{"formula": "Nb2O5", "sg": "Pbam", "xc": "PBEsol", "density [g/cc]": 3.666, "average nearest-neighbor distance [angstrom]": 1.848, "lattice constant a [angstrom]": 5.653, "unit-cell parameter b [angstrom]": 12.02, "c-axis length [angstrom]": 3.544, "average distance from the Nb site to its 4 nearest neighbors [angstrom]": 1.886, "experiment": "Nb2O5 (phase not stated): density 4.47 g/cm³"}
{"formula": "Ni₅CoSi₂Ge", "sg": "Amm2", "xc": "PBEsol", "density [g/cc]": 8.140, "average nearest-neighbor distance [angstrom]": 2.331, "lattice constant a [angstrom]": 2.704, "unit-cell parameter b [angstrom]": 11.21, "c-axis length [angstrom]": 6.481, "average distance from the Ni site to the atoms in its nearest-neighbour shell [angstrom]": 2.496}